Simulation summary

Formula; Space group; Functional; Remark; Energy of formation [eV/atom]
rhombohedral Ag₃TaS₃Te; R3m; rSCAN; doubtful: it includes the strain energy of another functional's geometry; -0.53